Calculated properties

ZnMoF₆, Nb replacing Mo in a sheet, substitution level 1/4
functional: r2SCAN+rVV10
vacuum work function: 5.89 eV

Sc4ZnC2Bi in P-6m2, (11-20) surface, 6.7 Å film
functional: r²SCAN
vacuum work function: 3.00 eV